Zn2TeSe in P-4m2; AFQMC; cohesive energy of the solid: 2.641 eV/atom
SnTeS4 in P2/m; AFQMC; cohesive energy of the solid: 3.131 eV/atom